## InGaZnO4 quenched into the amorphous state at 270 K ps⁻¹, O atom (bonded to 2 In and 1 Zn; 3.69 Å from the defect) at an O vacancy (charge 0; the missing O was bonded to 2 In and 1 Ga; nearest metals In at 1.0 Å, In at 2.2 Å, Ga at 2.9 Å, Ga at 3.4 Å and Zn at 3.7 Å)
LAK on r2SCAN geometries results
remark: such values missed their lab check; a learned potential made the glass; the structure isn't a minimum in HSE06
¹⁷O C_Q: 5.17 MHz